First-principles data

Ru–TMM bond scission on Ru(0001) (Ru(TMM)(CO)* → Ru(CO)* + TMM*) (tmm: trimethylenemethane) was studied in r2SCAN+rVV10//rev-vdW-DF2 (remark: this method puts whole depositions too far uphill), where its reaction energy (each species adsorbed separately) equals 0.16 eV.

Within rev-vdW-DF2//r2SCAN+rVV10, the reaction O-H* + MoO2Br2 → O-MoO2Br* + HBr on β-Si3N4(0001) with 6.0 OH and 6.0 NH per nm² (1.50 nm² cell) (remark: not checked against measurements; the slab has a lower form) is found to have a reaction energy (from the separated reactants to the adsorbed products) of 0.01 eV, a reaction energy (from the separated reactants to the separated products) of 0.20 eV and a desorption energy of the gaseous product of 0.19 eV.

The reaction aniline → C6H6N* + H* (by C-H scission) on bare WC(0001), ending in W (0.88 nm² supercell) was studied in rev-vdW-DF2//r2SCAN+rVV10 (remark: not checked against measurements), where its reaction energy (from the separated reactants to the adsorbed products, with the surface annealed) equals -3.15 eV.

The reaction Mo(cht)(CO)3 → C10H7MoO3* + H* (by C-H scission, with the H going to the surface's N; Mo(cht)(CO)3 = tricarbonyl(cycloheptatriene)molybdenum) on pristine TiN(100) (1.16 nm² supercell) was studied in optB88-vdW//r2SCAN+rVV10 (remark: not checked against measurements), where its reaction energy (from the separated reactants to the adsorbed products, with the surface annealed) equals -0.53 eV.

Within r2SCAN+rVV10//rev-vdW-DF2, the reaction Ir(cod)* → Ir(cyclo[CCH2CH2CHCHCH2CH2CH])* + H* on Ir(111) (cod: 1,5-cyclooctadiene) (remark: this method puts whole depositions too far uphill) is found to have a reaction energy (each species adsorbed separately) of -0.32 eV.

The reaction [C2H3O2]* + Ru(tmm)(CO)3 → [C2H3O2]Ru(tmm)(CO)2* + CO (Ru(tmm)(CO)3 = tricarbonyl(trimethylenemethane)ruthenium) at a full inhibitor layer of acetic acid (bound by AcOH → C2H3O2* + H*; 3.2 per nm²), less one molecule per cell, on clean (001) surface of C54-TiSi2 (1.57 nm² supercell) was studied in optB88-vdW//r2SCAN+rVV10 (remark: not checked against measurements; the slab has a lower form), where its reaction energy (from the separated reactants to the adsorbed products) equals 0.32 eV and its reaction energy (from the separated reactants to the separated products) equals 0.26 eV.

Within rev-vdW-DF2 on r2SCAN+rVV10 geometries, the reaction Ge-S + H2O → Ge-OH + H-S of one molecule with one Ge-S bond in non-crystalline GeS2 (site selected as typical, Ge–S distance 2.23 Å, first shell of 4 S for the attacked Ge and 2 Ge for the leaving S, Ge–S–Ge = 109°) (remark: the same calculation in r2SCAN+rVV10 missed its lab check on reaction energies; a learned potential made the glass) is found to have a reaction energy (from the free gas and the empty glass, negative if favourable) of 0.41 eV.

Within optB88-vdW//rev-vdW-DF2, the decomposition of surface-bound N2H4 to surface-bound NH2NH and H on Mo(110) with 6.2 coadsorbed Br atoms per nm² (1.12 nm² cell) (remark: not checked against measurements) is found to have a reaction energy (each species adsorbed separately) of -0.98 eV.

The reaction SnCl4(g) → SnCl3* + Cl* (dissociative adsorption) at two top atoms that surface each other across a trough (bare Si and bare Si) on otherwise H-covered Si(110) (1.25 nm² cell) was studied in rev-vdW-DF2//r2SCAN+rVV10 (remark: not checked against measurements), where its reaction energy (from the separated reactants to the product) equals -3.15 eV.

Within r2SCAN+rVV10//rev-vdW-DF2, the transfer of one O atom from adsorbed CH3C(O)2CHC(CH3)O to the Cu(111) surface to leave adsorbed acetylacetonate (acac: acetylacetonate) (remark: not checked against measurements) is found to have a reaction energy (each species adsorbed separately) of -0.27 eV.

Within rev-vdW-DF2, the reaction CH3CH(O)CH2NCH* → CH3CH(O)CH2NC* + H* on Ni-terminated δ-Ni2Si(100) (axes b < a < c) (remark: not checked against measurements) is found to have a reaction energy (each species adsorbed separately) of 0.27 eV.

the reaction Co(Cp)* + O* → Co* + cyclo[CH(O)CHCHCHCH]* on Co(0001) was studied in optB88-vdW//rev-vdW-DF2 (remark: this method puts whole depositions too far uphill), where its reaction energy (each species adsorbed separately) equals 1.41 eV.

Within r2SCAN+rVV10//rev-vdW-DF2, the ligand dissociation Al(N(CH3)2)2Br(ad) → Al(N(CH3)2)Br(ad) + N(CH3)2(ad) on Al3Ti(110) (Al-terminated) (remark: this method puts whole depositions too far uphill) is found to have a reaction energy (each species adsorbed separately) of 0.02 eV.

The reaction Si-OH + HF → Si-F + H2O of one molecule with one Si-OH bond in amorphous SiO2 with one OH group to six Si (modelled as Si36O75H6) (mean over 3 typical bonds) was studied in rev-vdW-DF2 on r2SCAN+rVV10 geometries (remark: the same calculation in r2SCAN+rVV10 missed its lab check on reaction energies; the glass is a bond-switching model), where its reaction energy (from the free gas and the empty glass, with the by-product removed to the gas, negative if favourable) equals -0.23 eV.

Within rev-vdW-DF2, decomposition of adsorbed CHOH to adsorbed CH and adsorbed OH on Al/Ni-terminated NiAl(110) (remark: not checked against measurements) is found to have a reaction energy (each species adsorbed separately) of -1.21 eV.

the surface reaction TaF5_ads + Al_ads → TaF4_ads + AlF_ads on Al-terminated Al3Ta(110) was studied in RPBE//rev-vdW-DF2 (remark: this method puts whole depositions too far uphill), where its reaction energy (each species adsorbed separately) equals -0.18 eV.

the dissociation of adsorbed AlHI into adsorbed AlI and H on the Al/Rh-terminated RhAl(110) surface was studied in r2SCAN+rVV10//rev-vdW-DF2 (remark: this method puts whole depositions too far uphill; a bond is so stretched that an adsorbate may be little more than its pieces), where its reaction energy (each species adsorbed separately) equals -0.12 eV.

Rh(211): Si2* → 2 Si* was studied in r2SCAN+rVV10//rev-vdW-DF2 (remark: not checked against measurements; an adsorbate's atoms are at most weakly bonded to each other; the slab's lower magnetic state isn't used), where its reaction energy (each species adsorbed separately) equals -0.30 eV.

The reaction [C4H10O3P]* + Ru(dmbd)(CO)3 → [C4H10O3P]Ru(dmbd)(CO)2* + CO (Ru(dmbd)(CO)3 = tricarbonyl(2,3-dimethylbutadiene)ruthenium) at a full inhibitor layer of butylphosphonic acid (bound by BuPO3H2 + OH* → PC4H10O3* + H2O; 3.4 per nm²), less one molecule per cell, on amorphous SiO2 with 4.1 OH/nm² (1.45 nm² supercell) was studied in optB88-vdW//r2SCAN+rVV10 (remark: not checked against measurements; one patch of a glass that a learned potential made; the reference layer relaxed to a lower form; the slab has a lower form), where its reaction energy (from the separated reactants to the adsorbed products) equals 0.43 eV and its reaction energy (from the separated reactants to the separated products) equals 0.71 eV.

the reaction Al(N(CH3)2)Cl* → AlCl* + N(CH3)2* on Al-terminated θ-CuAl2(001) was studied in RPBE//rev-vdW-DF2 (remark: this method puts whole depositions too far uphill), where its reaction energy (each species adsorbed separately) equals 0.79 eV.

Within r2SCAN+rVV10//rev-vdW-DF2, the dissociation of adsorbed CH3CH2C into adsorbed CH3CHC and H on Ni(111) (remark: not checked against measurements) is found to have a reaction energy (each species adsorbed separately) of 0.03 eV.

the reaction CH2CH* → C2H2* + H* on Al-terminated RuAl(100) was studied in rev-vdW-DF2 (remark: not checked against measurements), where its reaction energy (each species adsorbed separately) equals 0.38 eV.

Within rev-vdW-DF2, the reaction CHNH* → CNH* + H* on Si-terminated CoSi2(111) (remark: not checked against measurements) is found to have a reaction energy (each species adsorbed separately) of 0.55 eV.

the elementary step CHNH* + * → HCN* + H* on TaSi2(10-12) with Si termination was studied in r2SCAN+rVV10//rev-vdW-DF2 (remark: not checked against measurements), where its reaction energy (each species adsorbed separately) equals -0.09 eV.

the reaction W((CH3)3CN)2* + O* → W(CH3C(CH2)(CH3)N)((CH3)3CN)* + OH* on W(110) was studied in rev-vdW-DF2 (remark: this method puts whole depositions too far uphill; a ligand is bound by another atom than usual), where its reaction energy (each species adsorbed separately) equals 0.53 eV.

Within r2SCAN+rVV10//rev-vdW-DF2, the surface reaction H2O* + Cl* → HCl* + OH* on the Ru/Si-terminated (110) surface of CsCl-type RuSi (remark: not checked against measurements) is found to have a reaction energy (each species adsorbed separately) of 0.62 eV.

Within r2SCAN+rVV10//rev-vdW-DF2, the reaction Mo(CH3NCH2)(N(CH3)2)3* → Mo(N(CH3)2)3* + CH3NCH2* on Mo/N-terminated β-Mo2N(001) (remark: this method puts whole depositions too far uphill) is found to have a reaction energy (each species adsorbed separately) of -1.45 eV.

Within rev-vdW-DF2, the reaction C2H2* → 2 CH* on Si-terminated hexagonal MoSi2(10-11) (remark: not checked against measurements) is found to have a reaction energy (each species adsorbed separately) of 0.19 eV.

Within rev-vdW-DF2 on r2SCAN+rVV10 geometries, the reaction Si-O + HF → Si-F + H-O of one molecule with one Si-O bond in Si40O70 model of amorphous SiOₓ with x = 1.75 (site selected as typical, Si–O distance 1.62 Å, first shell of 4 O for the attacked Si and 2 Si for the leaving O, Si–O–Si = 125°) (remark: the same calculation in r2SCAN+rVV10 missed its lab check on reaction energies; the glass is a bond-switching model; the attacked bond doesn't fully break) is found to have a reaction energy (from the free gas and the empty glass, negative if favourable) of 0.51 eV.

Within optB88-vdW//rev-vdW-DF2, the reaction Al(acac)Cl* → AlCl* + acac* on Al/Ir-terminated IrAl(110) (acac: acetylacetonate) (remark: this method puts whole depositions too far uphill) is found to have a reaction energy (each species adsorbed separately) of 0.98 eV.

Within rev-vdW-DF2//r2SCAN+rVV10, the reaction H* + H* → H2(g) (recombinative desorption) at the two atoms of one dimer (Ge-H and Ge-H) on otherwise clean Si0.5Ge0.5(001)-(2×1) coherently strained to Si (−2.0% strain) (2.36 nm² surface cell) (remark: not checked against measurements; one random arrangement of the alloy; other bonds change too; the surface rearranged as it relaxed) is found to have a reaction energy (to the separated products) of 0.81 eV, a reaction energy (to the adsorbed products, before desorption) of 0.75 eV and a desorption energy of the gaseous product of 0.06 eV.

The reaction Si-C + H2 → Si-H + H-C of one molecule with one Si-C bond in hydrogenated amorphous silicon carbonitride (SiCN:H) with 39% H (modelled as Si36N22C28H54) (at one 1.95 Å bond picked for a low transition state, with the attacked Si bonded to 2 N and 2 C, and the leaving C to 1 H and 3 Si at angles of 85°, 108° and 122° to the bond) was studied in r2SCAN+rVV10 (remark: this method missed its lab check on reaction energies; the glass is a bond-switching model), where its reaction energy (from the free gas and the empty glass, negative if favourable) equals -0.50 eV.